crystal	space group	case	functional	remark	result
CuNiEu2As2	P-6m2	-	MACE-MPA-0 (machine-learned potential)	-	lowest optical phonon at the zone centre (negative if imaginary) 66.35 cm⁻¹
CdGeI4	C2/m	-	r2SCAN+rVV10	-	lowest optical phonon at the zone centre (negative if imaginary) 38.61 cm⁻¹
Ge4Sn2STe5	P3m1	-	PBEsol	-	lowest optical phonon at the zone centre (negative if imaginary) 33.48 cm⁻¹
Pt2Ta3	I4/mmm	-	MACE-MPA-0 (machine-learned potential)	-	lowest optical phonon at the zone centre (negative if imaginary) 75.81 cm⁻¹
C3S8	P-1	P = 4.5 GPa	PET-OMat-S+D3(BJ) (machine-learned potential)	-	lowest optical phonon at the zone centre (negative if imaginary) 56.64 cm⁻¹
Rb2NaBi	P63/mmc	-	LDA	-	lowest optical phonon at the zone centre (negative if imaginary) 28.96 cm⁻¹
SnPb4Se4Te	R3m	-	PET-OMAD-S (machine-learned potential)	-	lowest optical phonon at the zone centre (negative if imaginary) 31.61 cm⁻¹
FeNi6Ge	P4/mmm	-	MACE-MPA-0 (machine-learned potential)	-	lowest optical phonon at the zone centre (negative if imaginary) 131.1 cm⁻¹
TiBaP2	Cmcm	-	MACE-MPA-0+D3(BJ) (machine-learned potential)	-	lowest optical phonon at the zone centre (negative if imaginary) 39.09 cm⁻¹
AlNi7	I4/mmm	-	PBEsol	-	lowest optical phonon at the zone centre (negative if imaginary) 156.4 cm⁻¹
zirconium dodecaboride	Fm-3m	+2.4% equibiaxial strain in (111), other strain components zero	CHGNet 0.3.0 (machine-learned potential)	-	lowest optical phonon at the zone centre (negative if imaginary) -133.2 cm⁻¹
AuW4GeC2	P-6m2	-	SevenNet-0 (machine-learned potential)	-	lowest optical phonon at the zone centre (negative if imaginary) 40.73 cm⁻¹
PbCo2V	Fm-3m	-	r2SCAN	-	lowest optical phonon at the zone centre (negative if imaginary) 168.9 cm⁻¹
Mo8Cu	I4/mmm	-	PBEsol	-	lowest optical phonon at the zone centre (negative if imaginary) 97.03 cm⁻¹
FeCu5	Cmmm	-	PBEsol	-	lowest optical phonon at the zone centre (negative if imaginary) 152.8 cm⁻¹
CuSrSeF	P4/nmm	-	PBEsol	-	lowest optical phonon at the zone centre (negative if imaginary) 49.54 cm⁻¹
NiCr4Ta5	P4/mmm	-	PET-OMat-S (machine-learned potential)	-	lowest optical phonon at the zone centre (negative if imaginary) 39.43 cm⁻¹
Ag6TaMg	P4/mmm	-	HSE06	-	lowest optical phonon at the zone centre (negative if imaginary) 71.14 cm⁻¹
Zr3CP	Cmcm	-	PET-OMAD-S (machine-learned potential)	-	lowest optical phonon at the zone centre (negative if imaginary) 127.2 cm⁻¹
InGa5P3As3	Pmm2	-	SevenNet-0 (machine-learned potential)	-	lowest optical phonon at the zone centre (negative if imaginary) 53.80 cm⁻¹
Pd6NiBi	P4/mmm	-	r2SCAN	doubtful	lowest optical phonon at the zone centre (negative if imaginary) -243.4 cm⁻¹
gray selenium	-	+4.5% [11-20] uniaxial strain, lateral dimensions fixed	r2SCAN+D3(BJ)	-	lowest optical phonon at the zone centre (negative if imaginary) 98.27 cm⁻¹
Cd5Mg2O7	Imm2	-	PET-OMat-S (machine-learned potential)	-	lowest optical phonon at the zone centre (negative if imaginary) 40.41 cm⁻¹
Sc2CrPd9	P4/mmm	-	PET-OMat-S (machine-learned potential)	-	lowest optical phonon at the zone centre (negative if imaginary) 72.84 cm⁻¹
CrFeNd2O6	P4/mmm	-	PET-OMat-S (machine-learned potential)	-	lowest optical phonon at the zone centre (negative if imaginary) -101.3 cm⁻¹
RhU2C2	I4/mmm	-	PBEsol	-	lowest optical phonon at the zone centre (negative if imaginary) 94.98 cm⁻¹
InAlAu2Ti2	P-4m2	-	PBEsol	-	lowest optical phonon at the zone centre (negative if imaginary) 89.68 cm⁻¹
HgCdCu4Br8	Amm2	-	PBEsol	-	lowest optical phonon at the zone centre (negative if imaginary) 22.09 cm⁻¹; onset of strong absorption (10 per μm) 1.750 eV; reflectance at 589 nm 15.80 %; refractive index at 589 nm 2.141; extinction coefficient at 589 nm 0.553; refractive index at 193 nm 2.317
indium bismuthide	P4/nmm	(100) biaxial strain, ε = +4.5%	r2SCAN	-	lowest optical phonon at the zone centre (negative if imaginary) 33.46 cm⁻¹
HfCu2P2	P-3m1	(0001) biaxial strain, ε = -0.5%	r2SCAN	-	lowest optical phonon at the zone centre (negative if imaginary) 111.5 cm⁻¹
ordered In0.6Al0.4P	R3m	-	PET-OMat-S (machine-learned potential)	-	lowest optical phonon at the zone centre (negative if imaginary) 42.11 cm⁻¹
TiNbSe4	C2/m	-	SevenNet-0 (machine-learned potential)	-	lowest optical phonon at the zone centre (negative if imaginary) 11.25 cm⁻¹